Within HSE06 on r2SCAN+rVV10 geometries, wurtzite AlN with Sr on 8.33% of the cation sites and Hf on 8.33% of the cation sites (stress-free, one quasi-random Al40Sr4Hf4N48 cell, uniform polarization reversal through the layered hexagonal structure) (remark: not checked against measurements) is found to have a transition-state energy for polarization switching, relative to the initial polar state of 256.1 meV per formula unit. Within DFT (PBEsol), polar orthorhombic (Pca21) Hf0.5Zr0.5O2 with Sr on 3.12% of the cation sites and compensating vacancies on 1.56% of the O sites ((111) film at +2% biaxial strain, one quasi-random Zr16Hf15SrO63 cell, uniform polarization reversal through the tetragonal structure) (remark: not checked against measurements; the tetragonal structure is no minimum here, so the path may pass by others) is found to have a transition-state energy for polarization switching, relative to the initial polar state of 32.6 meV per formula unit, an energy difference between the reversed and initial states at fixed dopant positions of 14.4 meV per formula unit and a ferroelectric polarization P_s along c, half of the total reversal 2P_s of 43.2 μC/cm². wurtzite GaN doped with 8.33% Fe on the cation sites (no applied stress, one quasirandom Ga₄₄Fe₄N₄₈ supercell, single-domain homogeneous reversal by way of the h-BN-type structure) was studied in DFT (PBEsol) (remark: not checked against measurements; an electronic state is unsure), where its transition-state energy for polarization switching, relative to the initial polar state equals 423.8 meV per formula unit and its energy difference between the reversed and initial states at fixed dopant positions equals 0.0 meV per formula unit. wurtzite GaN with Li on 8.33% of the cation sites and Ti on 16.7% of the cation sites (stress-free, one quasi-random Ga36Ti8Li4N48 cell, lowest unconstrained path found for polarization reversal in 48 formula units) was studied in DFT (PBEsol) (remark: not checked against measurements), where its transition-state energy for polarization switching, relative to the initial polar state equals 74.4 meV per formula unit. Within r2SCAN+rVV10, wurtzite Al₀.₆₇Sc₀.₃₃N alloyed with Mg and Si at 8.33% and 8.33% of the cation sites, respectively (no applied stress, one quasirandom Al₂₄Sc₁₆Si₄Mg₄N₄₈ supercell, single-domain homogeneous reversal by way of the h-BN-type structure) (remark: not checked against measurements) is found to have a transition-state energy for polarization switching, relative to the initial polar state of 92.4 meV per formula unit, an energy difference between the reversed and initial states at fixed dopant positions of 4.9 meV per formula unit and a ferroelectric polarization P_s along c, half of the total reversal 2P_s of 110.1 μC/cm². wurtzite AlN alloyed with Zn and Ti at 16.7% and 16.7% of the cation sites, respectively ((0001) epitaxial film, +3% biaxial strain, alloy modeled by one Al₃₂Zn₈Ti₈N₄₈ SQS, polarization reversal of 48 formula units along the lowest path found without constraints) was studied in DFT (LDA) (remark: not checked against measurements), where its transition-state energy for polarization switching, relative to the initial polar state equals 63.6 meV per formula unit. the polar Pca2₁ phase of Hf₀.₅Zr₀.₅O₂ with 6.25 cat.% Ca and compensating vacancies on 3.12% of O sites ((111) film, -2% biaxial strain, Hf₁₅Zr₁₅Ca₂O₆₂ SQS cell, homogeneous polarization switching via Pbcm with O crossing the cation planes) was studied in DFT (PBEsol) (remark: not checked against measurements), where its transition-state energy for polarization switching, relative to the initial polar state equals 129.3 meV per formula unit, its energy difference between the reversed and initial states at fixed dopant positions equals 2.8 meV per formula unit and its ferroelectric polarization P_s along c, half of the total reversal 2P_s equals 63.6 μC/cm². polar orthorhombic (Pca21) ZrO2 with Ca on 6.25% of the cation sites and Mo on 6.25% of the cation sites (stress-free, one quasi-random Zr28Ca2Mo2O64 cell, uniform polarization reversal with the polar and spacer layers swapping roles) was studied in r2SCAN+rVV10 (remark: not checked against measurements), where its transition-state energy for polarization switching, relative to the initial polar state equals 22.0 meV per formula unit, its energy difference between the reversed and initial states at fixed dopant positions equals -3.4 meV per formula unit and its ferroelectric polarization P_s along c, half of the total reversal 2P_s equals 52.7 μC/cm².